## RuNi₄Al₅ in P4/m, no. 83, neutral aluminum-site vacancy (14-fold site), 30-atom host supercell
DFT (r2SCAN) results
density of states within about 0.4 eV of the Fermi energy: 0.461 states/eV per atom

## PtAu₂ in P3̄m1, no. 164, neutral platinum-site vacancy, 27-atom host supercell
DFT-PBEsol results
density of states within about 0.4 eV of the Fermi energy: 0.520 states/eV per atom

## Hf4Co2SnSb in P-1
DFT (r2SCAN) results
density of states within about 0.4 eV of the Fermi energy: 0.646 states/eV per atom
excess enthalpy over a mechanical mixture of P21/m Hf₂CoSn and P21/m Hf₂CoSb: 1.280 meV/atom

## Heusler ZrAu₂In, neutral gold-site vacancy, 32-atom host supercell
HSE12s results
density of states within about 0.4 eV of the Fermi energy: 0.273 states/eV per atom

## TiNbGaAl in Pmmm, no. 47
DFT-PBEsol results
density of states within about 0.4 eV of the Fermi energy: 0.557 states/eV per atom

## Ba₃Cu₃Si₂ in R3̄m, no. 166, neutral barium-site vacancy (18-fold site), 32-atom host supercell
r²SCAN+SOC results
density of states within about 0.4 eV of the Fermi energy: 0.326 states/eV per atom

## CuAl₂O₄ in I4₁/amd, no. 141, phosphorus substituting for aluminum, 1 in every 8 substituted
DFT (r2SCAN) results
density of states within about 0.4 eV of the Fermi energy: 0.254 states/eV per atom
spin polarisation in the vicinity of the Fermi level: -92.44 %
net spin magnetisation per cell: 2 Bohr magnetons
maximum spin magnetic moment on a single atom: 0.438 Bohr magnetons

## β-MoB₂ in R3̄m, no. 166
AM05 results
density of states within about 0.4 eV of the Fermi energy: 0.297 states/eV per atom

## Y2FeCo3 in P63/mmc
DFT-PBEsol results
density of states within about 0.4 eV of the Fermi energy: 1.145 states/eV per atom
spin polarisation in the vicinity of the Fermi level: -38.76 %
G_H: 35.67 GPa
E_VRH: 97.29 GPa
elastic modulus C11: 173.1 GPa
elastic modulus C12: 101.0 GPa

## La₂Rh₃ZnP₄ in P4̄m2, no. 115
DFT (r2SCAN) results
density of states within about 0.4 eV of the Fermi energy: 0.351 states/eV per atom

## Nb₈Al in Fmmm, no. 69, zirconium substituting for niobium (next to 2 Al and 12 Nb), dopant: Zr, 3.12%
DFT-PBEsol results
density of states within about 0.4 eV of the Fermi energy: 1.071 states/eV per atom

## Zr₄CoNi₃Ge₄ in I4̄2m, no. 121
DFT-PBEsol results
density of states within about 0.4 eV of the Fermi energy: 0.688 states/eV per atom
excess enthalpy over a mechanical mixture of P4/nmm ZrCoGe and P4/nmm ZrNiGe: 4.631 meV/atom

## ordered Ge₁.₅Si₁.₅C in Pmm2, no. 25
GFN1-xTB (tight binding) results
density of states within about 0.4 eV of the Fermi energy: 0.095 states/eV per atom

## HfIrRhNi in Pmmm, no. 47
DFT (r2SCAN) results
density of states within about 0.4 eV of the Fermi energy: 0.804 states/eV per atom

## CoNi₃Cu₃ in Imm2, no. 44
DFT-PBEsol results
density of states within about 0.4 eV of the Fermi energy: 1.140 states/eV per atom
spin polarisation in the vicinity of the Fermi level: -42.01 %
maximum spin magnetic moment on a single atom: 1.626 Bohr magnetons

## Ti₃GaC in R3̄m, no. 166, lead substituting for gallium, 1 in every 7 substituted
DFT (r2SCAN) results
density of states within about 0.4 eV of the Fermi energy: 0.670 states/eV per atom

## Heusler FeCo₂Ga, germanium substituting for gallium, 1 in every 8 substituted
DFT (r2SCAN) results
density of states within about 0.4 eV of the Fermi energy: 0.397 states/eV per atom
spin polarisation in the vicinity of the Fermi level: -8.22 %
net spin magnetisation per cell: 41.62 Bohr magnetons
maximum spin magnetic moment on a single atom: 2.980 Bohr magnetons

## Co₂ZrSi₂ in I4/mmm, no. 139, iridium substituting for cobalt, dopant: Ir, 25%
DFT (r2SCAN) results
density of states within about 0.4 eV of the Fermi energy: 0.469 states/eV per atom

## Pt2CuAl in Pmmm, Ag substituting for Cu, 1 in 8
hybrid DFT (HSE06) results
density of states within about 0.4 eV of the Fermi energy: 0.192 states/eV per atom

## Ti₆TaSiC₄ in P6̄m2, no. 187, neutral tantalum-site vacancy, 48-atom host supercell
r²SCAN+SOC results
density of states within about 0.4 eV of the Fermi energy: 0.383 states/eV per atom

## RuPtNi₂Al₄ in P4/mmm, no. 123
BEEF-vdW results
density of states within about 0.4 eV of the Fermi energy: 0.389 states/eV per atom

## Ba₂ZrCrO₆ in Fm3̄m, no. 225
HLE17 results
density of states within about 0.4 eV of the Fermi energy: 0.437 states/eV per atom
spin polarisation in the vicinity of the Fermi level: 87.19 %
maximum spin magnetic moment on a single atom: 2.405 Bohr magnetons

## YPdSn in P31m, Pt substituting for Pd (next to 6 Sn and 3 Y), 1 in 9
hybrid DFT (HSE06) results
density of states within about 0.4 eV of the Fermi energy: 0.308 states/eV per atom

## UOs2Si2 in Fmmm
OFR2 results
density of states within about 0.4 eV of the Fermi energy: 0.717 states/eV per atom
maximum spin magnetic moment on a single atom: 1.869 Bohr magnetons